{"compound": "hexagonal Pd₃Cu", "space_group": "P6₃/mmc, no. 194", "method": "PBEsol", "bulk modulus [GPa]": 195}
{"compound": "orthorhombic HfTi₂N₂", "space_group": "Immm, no. 71", "method": "HSE06", "mean atomic volume [Å³/atom]": 12.2}
{"compound": "tetragonal K₂SrSnS₄", "space_group": "I4̄2m, no. 121", "system": "(001)-plane biaxial strain: -4.5%", "method": "PBEsol", "lowest ω_opt(Γ) (< 0 if imaginary) [cm-1]": 77.30, "average electronic part of the relative permittivity": 5.158, "orientationally averaged refractive index in the long-wavelength limit": 2.271, "birefringence (n_e − n_o)": 0.074}
{"compound": "cubic NiSi₂", "space_group": "Fm3̄m, no. 225", "method": "vdW-DF-C09", "remark": "without LO-TO splitting", "highest phonon wavenumber at q = 0 (without LO–TO splitting) [cm-1]": 335}
{"compound": "tetragonal ordered AlP₀.₄Sb₀.₆", "space_group": "I4̄m2, no. 119", "method": "PBEsol", "bulk modulus [GPa]": 64}
{"compound": "tetragonal Sr₂CaAg₃", "space_group": "P4/mmm, no. 123", "method": "r²SCAN", "mean atomic volume [Å³/atom]": 28.1}
{"compound": "orthorhombic In₂BAl₂Sb₅", "space_group": "Imm2, no. 44", "method": "HSE06", "theoretical minimum direct band gap [eV]": 0.591}
{"compound": "orthorhombic LaYMn₂Co₂P₄", "space_group": "C222, no. 21", "method": "HSE06", "DOS within ~0.2 eV of E_F [states/eV per atom]": 0.285}
{"compound": "rhombohedral Cu₆As₂O₆SeS", "space_group": "R3, no. 146", "method": "r²SCAN", "lowest ω_opt(Γ) (< 0 if imaginary) [cm-1]": -54.02}
{"compound": "rhombohedral Lu₂C₃N₆", "space_group": "R32, no. 155", "method": "r²SCAN", "average electronic part of the relative permittivity": 3.649, "orientationally averaged refractive index in the long-wavelength limit": 1.910, "birefringence (n_e − n_o)": 0.589}
{"compound": "hexagonal Cu₃Sn", "space_group": "P6₃/mmc, no. 194", "system": "(112̄0)-plane biaxial strain: -1.5%", "method": "HSE06", "remark": "doubtful", "total energy per atom referenced to zero strain [meV atom⁻¹]": 1.896}
{"compound": "trigonal InAl₃N₃As", "space_group": "P3m1, no. 156", "method": "r²SCAN+D4", "remark": "doubtful: it includes the strain energy of another functional's geometry", "formation energy [eV atom⁻¹]": -0.75}
{"compound": "trigonal MgTlO₆I", "space_group": "P312, no. 149", "system": "at a pressure of 12 GPa", "method": "HSE06", "theoretical minimum direct band gap [eV]": 3.009}
{"compound": "tetragonal AlB₃N₄", "space_group": "P4̄m2, no. 115", "system": "(001)-plane biaxial strain: +2.4%", "method": "PBEsol", "theoretical minimum direct band gap [eV]": 3.125}
{"compound": "rhombohedral ordered In₀.₂Al₀.₈P", "space_group": "R3m, no. 160", "method": "PET-OMat-S (machine-learned potential)", "C44 [GPa]": 38.29, "Poisson's ratio ν_H in the Hill approximation": 0.264, "Vickers hardness (empirical model) [GPa]": 6.518, "v_L (polycrystal) [km s⁻¹]": 6.857, "shear sound speed (polycrystalline) [km s⁻¹]": 3.882, "θ_D from elastic constants [K]": 459.5}
{"compound": "Fe2CoGe", "space_group": "P4/mmm", "method": "PBEsol", "DOS within ~0.2 eV of E_F [states/eV per atom]": 0.876, "mean carrier speed at the Fermi energy [10⁵ m/s]": 1.873, "spin polarization near the Fermi level [%]": -59.54, "C11 [GPa]": 237.2, "C12 [GPa]": 239.8, "C13 [GPa]": 160.2}